Computed values

## Sr2AgCuSe4 in C2/m
MACE-MPA-0 (machine-learned potential) results
shear modulus (Hill average): 10.41 GPa
Young's modulus (Hill average): 28.50 GPa
Poisson's ratio (Hill average): 0.369
longitudinal speed of sound in a polycrystal: 3.171 km/s
transverse speed of sound in a polycrystal: 1.444 km/s
elastic Debye temperature: 160.4 K

## monoclinic Hg3In3As2PSe3 in Cm
PET-OMat-S (machine-learned potential) results
shear modulus (Hill average): 20.28 GPa
Young's modulus (Hill average): 52.84 GPa
highest zone-centre vibration of the computed cell: 292.6 cm⁻¹
energy of mixing from HgInAsSe and HgInPSe in the R3m structure: 0.296 meV/atom
Poisson's ratio (Hill average): 0.303
longitudinal speed of sound in a polycrystal: 3.356 km/s

## Sc4Ni3PtSb4 in P-43m
DFT-PBEsol results
shear modulus (Hill average): 66.56 GPa
Young's modulus (Hill average): 167.8 GPa
highest zone-centre vibration of the computed cell: 274.9 cm⁻¹
energy of mixing from ScPtSb and ScNiSb in the F-43m structure: 12.24 meV/atom
Poisson's ratio (Hill average): 0.261
longitudinal speed of sound in a polycrystal: 5.222 km/s

## In2Au2Ag in P-3m1
MACE-MPA-0 (machine-learned potential) results
shear modulus (Hill average): 12.53 GPa
Young's modulus (Hill average): 35.28 GPa
elastic constant C11: 83.35 GPa
elastic constant C12: 61.67 GPa
elastic constant C13: 46.05 GPa
elastic constant C33: 100.5 GPa

## rhombohedral Y3Sc2In2N7 in R-3m
PET-MAD-S 1.6 (machine-learned potential) results
shear modulus (Hill average): 105.1 GPa
Young's modulus (Hill average): 261.3 GPa
elastic constant C11: 328.8 GPa
elastic constant C12: 96.33 GPa
elastic constant C13: 81.98 GPa
elastic constant C33: 345.2 GPa

## tetragonal MnBeZn2O4 in I-42m
PBE0 results
shear modulus (Hill average): 57.74 GPa
Young's modulus (Hill average): 154.2 GPa
elastic constant C11: 215.4 GPa
elastic constant C12: 134.0 GPa
elastic constant C13: 133.6 GPa
elastic constant C33: 176.0 GPa

## orthorhombic SrPb2F6 in Immm
SevenNet-0 (machine-learned potential) results
shear modulus (Hill average): 25.94 GPa
Young's modulus (Hill average): 68.21 GPa
Poisson's ratio (Hill average): 0.315
longitudinal speed of sound in a polycrystal: 3.846 km/s
transverse speed of sound in a polycrystal: 1.999 km/s
elastic Debye temperature: 256.5 K

## tetragonal Mg2PbSiAs4 in I-4
SevenNet-l3i5 (machine-learned potential) results
shear modulus (Hill average): 15.51 GPa
Young's modulus (Hill average): 42.19 GPa
elastic constant C11: 65.02 GPa
elastic constant C12: 44.29 GPa
elastic constant C13: 42.71 GPa
elastic constant C33: 63.62 GPa

## orthorhombic CsRbPdCl4 in Pmmm
DFT-PBEsol results
shear modulus (Hill average): 6.99 GPa
Young's modulus (Hill average): 17.60 GPa
Poisson's ratio (Hill average): 0.258
longitudinal speed of sound in a polycrystal: 2.561 km/s
transverse speed of sound in a polycrystal: 1.462 km/s

## orthorhombic CsRb3Cu2O4 in Amm2
SevenNet-l3i5 (machine-learned potential) results
shear modulus (Hill average): 10.08 GPa
Young's modulus (Hill average): 26.20 GPa
Poisson's ratio (Hill average): 0.300
longitudinal speed of sound in a polycrystal: 2.982 km/s
transverse speed of sound in a polycrystal: 1.595 km/s
elastic Debye temperature: 183.0 K

## trigonal TlGa3Al2As6 in P3m1
GFN1-xTB (tight binding) results
shear modulus (Hill average): 22.02 GPa
Young's modulus (Hill average): 57.91 GPa
elastic constant C11: 85.54 GPa
elastic constant C12: 38.91 GPa
elastic constant C13: 28.43 GPa
elastic constant C33: 108.1 GPa

## rhombohedral CsBrI2 in R-3m
DFT-PBEsol results
shear modulus (Hill average): 3.91 GPa
Young's modulus (Hill average): 10.19 GPa
elastic constant C11: 17.25 GPa
elastic constant C12: 7.09 GPa
elastic constant C13: -0.38 GPa

## Sr2Ca2Sb2S in I4/mmm
PET-OMat-S (machine-learned potential) results
shear modulus (Hill average): 24.43 GPa
Young's modulus (Hill average): 60.02 GPa
elastic constant C11: 91.37 GPa
elastic constant C12: 4.98 GPa
elastic constant C13: 13.23 GPa
elastic constant C33: 85.67 GPa

## Fr2MoAgBr6 in Fm-3m
optPBE-vdW results
shear modulus (Hill average): 10.02 GPa
Young's modulus (Hill average): 26.59 GPa
elastic constant C11: 38.07 GPa
elastic constant C12: 19.24 GPa
elastic constant C44: 10.45 GPa
largest spin moment on one atom: 2.464 μB

## orthorhombic CrAl2Ga2 in Fmmm
DFT-PBEsol results
shear modulus (Hill average): 71.67 GPa
Young's modulus (Hill average): 172.6 GPa
highest zone-centre vibration of the computed cell: 432.5 cm⁻¹
Poisson's ratio (Hill average): 0.204
longitudinal speed of sound in a polycrystal: 6.454 km/s
transverse speed of sound in a polycrystal: 3.934 km/s

## cubic In2MnMgF6 in Fm-3m
DFT-PBEsol results
shear modulus (Hill average): 25.54 GPa
Young's modulus (Hill average): 68.80 GPa
elastic constant C11: 114.4 GPa
elastic constant C12: 55.18 GPa
elastic constant C44: 23.13 GPa
largest spin moment on one atom: 4.359 μB